Calculated properties

crystal & symmetry & case & method & remark & result \\
\hline
amorphous mixed oxide of indium, gallium and zinc in the atomic proportions 3:2:1 & - & O atom (bonded to 1 In and 2 Ga; to 2 In and 2 Ga without the defect; 1.86 Å from the defect) at interstitial H (charge +1; as a hydroxyl; nearest metals Zn at 2.4 Å, Ga at 2.5 Å, In at 2.6 Å, In at 2.9 Å and Ga at 3.0 Å) & LAK on r²SCAN geometries & such values missed their lab check; a learned potential made the glass & oxygen-17 quadrupolar coupling C_Q 2.18 MHz \\
cubic GaAs & - & Mn substitutional on Ga, overall spin moment 4 μB when the defect charge is 0, 5 μB when it is -1 & r²SCAN & depends on the cell's size & mass-weighted lattice relaxation ΔQ between the 0 and -1 charge states 1.11 amu^½ Å; largest atomic displacement between the 0 and -1 charge states 0.04 Å \\
a-SiO$_{2}$ with an OH site density of 4.1 sites/nm² & - & reaction O-H* + Hf(MeCp)2Me2 → O-Hf(MeCp)Me2* + MeCpH (Hf(MeCp)2Me2 = dimethylbis(methylcyclopentadienyl)hafnium), in-plane cell area 1.45 nm² & r²SCAN+rVV10 & not checked against measurements; one patch of a glass that a learned potential made; the slab has a lower form & ΔE, separated reactants → adsorbed products -1.06 eV; reaction energy between isolated reactants and isolated products -0.26 eV; by-product desorption energy 0.79 eV \\
gas-phase ion-pair formation e⁻ + NbMe3 → NbMe2⁺ + CH3⁻ + e⁻ & - & - & PBE0-D3(BJ)//ωB97X-D3(BJ) & not checked against measurements & thermochemical threshold E$_{th}$(0 K) 9.46 eV \\
P6₃mc phase of GaN with 2.08% of its nitrogen atoms replaced by silicon (9.2×10²⁰ cm⁻³) & - & neutral dopants on a regular lattice, r2SCAN cell of the dopant-free crystal, SOC off & r²SCAN & not checked against measurements & band velocity relative to the undoped band's (corrected for the array's band folding, valence band, at the level that one hole per dopant would reach) 0.92; retained spectral weight of the unfolded valence band at the energy corresponding to one hole per dopant 73 %; share of the band on Si (valence band, at the level that one hole per dopant would reach) 0.6 %; share of the band on the replaced atom before doping (valence band, at the level that one hole per dopant would reach) 1.6 % \\
amorphous In-Ga-Zn oxide (In:Ga:Zn = 1:2:1) & - & O atom (neighbours Ga at 1.82 Å (which has 4 O), Ga at 2.02 Å (4 O), In at 2.12 Å (5 O); 2.57 Å from the defect) at interstitial H (charge -1; as H on metal; nearest metals Ga at 1.6 Å, Ga at 2.4 Å, Ga at 2.7 Å, Ga at 2.8 Å and Zn at 3.4 Å) & r²SCAN & not checked against measurements; a learned potential made the glass; usually not the lowest form at this charge; without the cell's charged background, about 0.2 eV higher per unit of positive charge; with the core hole its sign may differ & initial-state O 1s core-level binding energy shift relative to the O average in the defect-free film -0.08 eV; initial-state oxygen 1s core-electron binding energy minus that of the same atom without the defect -0.78 eV \\
the aqueous cleavage of the Si-Si bond of SiH(OH)-Si on an edge of a ten-atom cage cut from silicon and capped with H, as on a (100) face (a cluster model of silicon) by water & - & 3 further explicit waters, in pure water, direct path with no adduct & ωB97M-V/C-PCM//B3LYP-D4 & this method missed its lab check; the change with temperature is unreliable & log10 k (Eyring, per bond, k in s⁻¹, 80 °C, pure water) -1.4; log10 k (Eyring, per bond, k in s⁻¹, 160 °C, pure water) -0.4 \\
MgAl2O4 & Fd-3m & cleavage on the (311) plane, spinel structure, a cut that shares one atomic plane's atoms between the two sides, with O outermost on both sides & r²SCAN & this cut was chosen for its relaxed work, and a flat one may break fewer bonds & largest site magnetic moment with the two halves pulled rigidly apart by 3.6 Å 0.24 μB \\
180-degree domain wall lying in (010) in ferroelectric Pca21 Hf$_{0.821}$Ti$_{0.179}$O$_{2}$ & - & inverted tetragonal order, polar layers lined up across the wall, wall region of Pbca type, single disorder realization, 168 sites & r²SCAN on r²SCAN+rVV10 geometries & not checked against measurements & domain wall energy per unit area 3 mJ/m²; mean barrier for the wall to move one step, held flat (with oxygen crossing the cation plane) 239 mJ/m² \\
Rh & #225 & free-standing 1.21 nm thick (110) film, 9-layer slab at 300 K, current in the [1$\bar{1}$0] direction, from site projections within atomic spheres & r²SCAN & magnetic here, unlike the bulk, perhaps spuriously; functionals differ widely on its moments & ballistic conductance projected onto layer 1 from the top, normalized to the total 11.8 %; ballistic conductance projected onto layer 2 from the top, normalized to the total 11.2 %; ballistic conductance projected onto layer 3 from the top, normalized to the total 10.7 %; ballistic conductance projected onto layer 4 from the top, normalized to the total 10.8 %; ballistic conductance projected onto layer 5 from the top, normalized to the total 11.0 % \\
am-InGaZnO$_{4}$ & - & O atom (bonded to 3 Ga; 3.14 Å from the defect) at interstitial H (charge +1; as a hydroxyl; nearest metals Ga at 2.5 Å, Zn at 2.5 Å, Zn at 2.5 Å, Zn at 2.6 Å and Ga at 3.0 Å) & r²SCAN & not checked against measurements; a learned potential made the glass; without the cell's charged background, about 0.2 eV higher per unit of positive charge; with the core hole its sign may differ & initial-state O 1s core-level binding energy shift relative to the O average in the defect-free film 0.60 eV; initial-state oxygen 1s core-electron binding energy minus that of the same atom without the defect 0.14 eV \\
bare Ru(0001) surface & - & dicarbonyl(cyclopentadienyl)cobalt adsorbed, in-plane cell area 1.01 nm² & r²SCAN+rVV10 & - & minimum C(molecule)–Ru(surface) distance 2.12 Å; minimum Co(molecule)–Ru(surface) distance 2.62 Å; minimum O(molecule)–Ru(surface) distance 2.16 Å; maximum adsorption-induced Co–C bond stretching in the molecule 11 %; q$_{Bader}$ of the adsorbed molecule -0.98 e \\
lanthanum-doped wurtzite GaN (33.3% of cation sites) & - & (0001) film, -3% biaxial strain, one Ga$_{32}$La$_{16}$N$_{48}$ SQS, single-domain & r²SCAN+rVV10 & not checked against measurements; functionals disagree widely & e33 piezoelectric coefficient -0.52 C/m2 \\
HfO$_{2}$/Si(001) & - & O atom (bonded to 1 H at 0.96 Å and 3 Hf at 2.13 to 2.64 Å; bonded to the added H; 2.9 Å into the amorphous HfO2 from the interface) at interstitial H (charge +1; 2.2 Å into the amorphous HfO2 from the interface) in a stack & r²SCAN ΔSCF on HSE06 geometries & atoms' shifts narrowly missed their lab check; one small model of the interface & O 1s CLS vs. mean BE inside defect-free a-HfO$_{2}$ 1.78 eV \\
alpha-Al2O3 & R-3c & interstitial Ru, in its lowest form at each charge & r²SCAN & the supercell may bias an open shell's anisotropy; not checked against measurements & minimum principal component of the elastic dipole tensor, charge state +1, Fermi level at the valence band maximum (positive for expansion) 19.8 eV; intermediate principal double-force moment of the defect (elastic dipole, positive = expansive), charge +1, Fermi level at the top of the valence band 22.1 eV; largest eigenvalue of the defect force-dipole tensor at charge +1, with the Fermi level at the valence band edge (positive when the defect expands the lattice) 37.1 eV \\
gas-phase dissociative electron attachment e⁻ + SiHMe3 → SiHMe2 + CH3⁻ & - & - & ωB97M-V//ωB97X-D3(BJ) & not checked against measurements & thermochemical threshold E$_{th}$(0 K) 3.90 eV \\
elementary step SiClN(CH$_{3}$)$_{2}$* → SiN(CH$_{3}$)$_{2}$* + Cl* over the silicon-terminated (021) facet of C49-phase TiSi$_{2}$ (axis convention a < c < b) & - & - & rev-vdW-DF2 & not checked against measurements & reaction energy with each species adsorbed separately -0.47 eV \\
dissociative attachment process e + RuF5 → F + RuF4⁻ in the gas phase & - & - & CCSD(T)//ωB97X-D3(BJ) & not checked against measurements; some of this molecule's thresholds have a large triples correction & thermochemical threshold E$_{th}$(0 K) -2.03 eV \\
non-crystalline In-Ga oxide of metal composition In:Ga = 1:2 & - & O vacancy holding two H (charge +1; as two H on metals; the missing O was bonded to 1 In and 2 Ga; nearest metals Ga at 1.8 Å, In at 2.4 Å, In at 3.1 Å, Ga at 3.3 Å and Ga at 3.4 Å) & HSE06 on r²SCAN geometries & not checked against measurements; a learned potential made the glass; this form is never the stable one in HSE06 & overall ESR hyperfine broadening from In, Ga and H nuclei (standard deviation σ) 19.8 mT; standard deviation of the complete electron paramagnetic resonance line shape from hyperfine coupling to all indium, gallium and hydrogen nuclei but the single largest contributor 14.5 mT; fractional spin participation ratio in a supercell of approximately 180 atoms 0.015 \\
(0001) surface of β-Si$_{3}$N$_{4}$ terminated by NH$_{2}$ (6.0 nm⁻²) and NH (6.0 nm⁻²) & - & etch step (*N)2SiF2 + HF(g) + iPrOH(g) → (*N)SiF3 + *NH + CH3(CH(CH3)(OH))(g) (HF breaking the Si-N back bond, with iPrOH as the proton's relay; once the site has reacted with 1 HF; the site also has a dative bond to *NH2), A$_{cell}$ = 1.50 nm² & r²SCAN+rVV10 & this method missed its lab check on barriers; a lower adsorbed state, with the proton already passed, may exist; a lower path may exist & activation energy E$_{a}$ with respect to the adsorbed reactant state 1.28 eV \\
atomic Al adsorbed on Cu(111) & - & - & RPBE//rev-vdW-DF2 & the same calculation in rev-vdW-DF2 missed its lab check & formation energy against Al(s) 0.49 eV \\
surface-hydroxylated m-HfO$_{2}$($\bar{1}$11) (2.3 OH_t and 2.3 OH_br per nm²) & - & surface O atom (bonded to 2 Hf, and to Mo of the adsorbate; 0.5 Å below the adsorbate-free surface's top heavy atom) beside intact adsorbed MoOCl4, coverage = 0.76/nm2 & r²SCAN+rVV10 & partly dissociated, with a bond stretched by over 18%; a bond of the surface opens & d$_{min}$(O–Hf) 2.20 Å; longest O–Hf bond length 2.33 Å; interatomic distance of the O-Mo bond (substrate to adsorbate) 1.84 Å \\
rock-salt MgO & - & Fe interstitial, defect charge +2, spin moment 4 μ$_{B}$, concentration 1·10²⁰ cm⁻³, neglecting scattering by free electrons and holes & HSE06 (partly with r²SCAN force constants) + T-matrix and Boltzmann transport & the same calculation in r2SCAN missed its lab check on dopants that give free carriers; the defect's scattering is probably a little low; leaves out scattering by the defect's spin or reorientation & mode-averaged phonon-defect scattering rate at ν = 2 THz 240 ns⁻¹; mode-averaged phonon-defect scattering rate at ν = 3 THz 220 ns⁻¹; mode-averaged phonon-defect scattering rate at ν = 4 THz 290 ns⁻¹; mode-averaged phonon-defect scattering rate at ν = 6 THz 250 ns⁻¹; mode-averaged phonon-defect scattering rate at ν = 8 THz 240 ns⁻¹; mode-averaged phonon-defect scattering rate at ν = 12 THz 300 ns⁻¹ \\
a 6-atom Al cluster on TiN(111), with a full layer of NH in the places of the next N & - & unreacted with the surface & GGA-PBEsol & the same calculation in r2SCAN+rVV10 missed its lab check; an idealized termination & energy of the heaped or upright form less the flat-lying form -1.60 eV \\
freestanding rutile-type TiO$_{2}$ (P42/mnm) nanosheet with (101) faces and a thickness of 6 cation layers & - & 2×1 slab model with a 50 Å² cross section, 5 H$_{2}$O added to each of its two faces & r²SCAN+rVV10 & not checked against measurements; some molecules are loosely bound and turn easily; sensitive to the arrangement of H & CN_eff (cation layer 1 from the higher-E$_{vac}$ side) 5.4; CN_eff (cation layer 2 from the higher-E$_{vac}$ side) 5.9; CN_eff (cation layer 3 from the higher-E$_{vac}$ side) 5.9; CN_eff (cation layer 4 from the higher-E$_{vac}$ side) 5.9; CN_eff (cation layer 5 from the higher-E$_{vac}$ side) 5.9; CN_eff (cation layer 6 from the higher-E$_{vac}$ side) 5.4 \\
WSi$_{2}$ & #139 & C11b-type structure, fully relaxed shear deformation in the (013)[100] system & r²SCAN & not checked against measurements & engineering shear strain at peak shear stress 19 % \\
Al$_{3}$Zr & #221 & - & GGA-PBEsol & not checked against measurements & E$_{f}$(Schottky) per formula unit, defects at infinite separation 2.88 eV; energy to form two complementary antisites, unbound and far apart 2.43 eV; Al Frenkel defect formation energy per pair, non-interacting limit 4.19 eV; Zr Frenkel defect formation energy per pair, non-interacting limit 4.31 eV \\
BN & F-43m & interstitial Mg & DD-RSH-CAM & a lower state may be missing; this method missed its lab check & (+2/+1) defect level above the top of the valence band 4.09 eV; (+2/+1) defect level below the bottom of the conduction band 2.45 eV; (+1/0) defect level above the top of the valence band 4.77 eV; (+1/0) defect level below the bottom of the conduction band 1.77 eV \\
the transition state of the gas-phase reaction WF6 + SiCl(OSiH3)3 → WClF5 + SiF(OSiH3)3 & - & singlet path; second reactant: a molecular model of a chloride; surface modeled: silica & ωB97X-D3(BJ) & - & abs(ν$_{imag}$) 107 cm^-1; q$_{Hirshfeld}$ (first reactant fragment) -0.01 e \\
HfSi(201) & #62 & outer planes as cut: HfSi/Si/Si/HfSi at depths of 0.0/0.6/0.9/1.6 Å, axes: 6.9 × 3.8 × 5.2 Å & optB88-vdW//rev-vdW-DF2 & not checked against measurements & surface energy σ (at mid-range chemical potentials) 2.54 J m-2 \\
ZnO(s) & P63mc & etch reaction ZnO(s) + 2 HCl(g) + 2 N2H4(g) → ZnCl2(N2H4)2(g) + H2O(g) & RPBE//r²SCAN+rVV10 & only r2SCAN+rVV10 has a lab check's verdict; the last uptake includes an O atom's return to its site & net reaction energy per atom removed -2.08 eV \\
CoSi$_{2}$ & #225 & CaF2-type, (111) biaxial tension, equal in-plane strains, zero out-of-plane normal stress & RPBE & past the first instability in r2SCAN & average biaxial true stress at 6% equibiaxial strain 15.6 GPa; average biaxial true stress at 8% equibiaxial strain 19.2 GPa; average biaxial true stress at 10% equibiaxial strain 22.4 GPa; average biaxial true stress at 12% equibiaxial strain 24.8 GPa; average biaxial true stress at 14% equibiaxial strain 26.6 GPa; average biaxial true stress at 16% equibiaxial strain 27.5 GPa \\